r2SCAN+rVV10 gives the neutral point defect Vac_{Te} in a sheet of Cr2PdTe6 (36-atom host supercell, chemical potentials taken from the elemental phases) (remark: doubtful: it includes the strain energy of another functional's geometry) a formation energy of 1.4 eV.
AM05 gives La2RhSe(11-20) surface in No. 166 (4.1 Å thick film) a density of states within about 0.2 eV of the Fermi level of 0.654 states/eV per atom.